Simulation summary

PBEsol ΔSCF on r2SCAN+rVV10 geometries predicts that an N atom (in C8H20N2OTa; bonded to 2 C and Ta) of the adsorbed product of the step O-Ta(NtBu)(NEt2)2* + H2O → O-Ta(NtBu)(NEt2)(OH)* + HNEt2 (earlier: Ta(NtBu)(NEt2)3 binds at O-H and loses NEt2 as HNEt2) on amorphous InGaZnO4 with 6.9 OH per nm² (coverage 0.86 per nm²) (remark: its lab check passed, but had no case like this; one small patch, and a learned potential made the glass; the surface is metastable, as it has a lower form; the product may have lower forms) has a binding energy E_b of the nitrogen 1s level with respect to the vacuum level of the surface without adsorbates (calibrated to one measured line) of 402.19 eV.
PBEsol on r2SCAN geometries predicts that one impact of a neutral 25 eV Kr atom on molybdenum (110) with 0.5 monolayer of adsorbed oxygen in threefold hollow sites, forming a (2×1) superstructure (perpendicular incidence, aimed 0.1 Å off the highest Mo atom, path 1.77 Å from O (1.1 Å above the top) and 1.78 Å from O (1.1 Å above the top), substrate at 0 K, at maximum force on the projectile) (remark: not checked against measurements; one trajectory, not a mean) has a PE vs. resting slab + distant projectile of 13.79 eV.
CCSD(T) with measured sublimation enthalpies and rev-vdW-DF2's formation energy of the solid predicts that the reaction Sc(Me-amd)Cp2(g) + 4 SiH2I2(g) → ScSi(s) + 3 SiI2(g) + 6 C2H2(g) + 2 HCN(g) + 13/2 H2(g) + 2 I(g) (Me-amd: N,N'-dimethylacetamidinate) has a ΔH_r at 298 K of 24.47 eV.
r2SCAN gives zirconium mononitride (space group Fm3̄m, #225) (relaxed [111] tensile loading at a fixed hydrostatic pressure of 8 GPa, with the pressurized crystal as the stress and strain reference) a lowest vibrational frequency of a small supercell strained 15% in tension (rigid translations removed, imaginary shown as negative) of 2.99 THz and a lowest vibrational frequency of a small supercell strained 20% in tension (rigid translations removed, imaginary shown as negative) of 1.47 THz.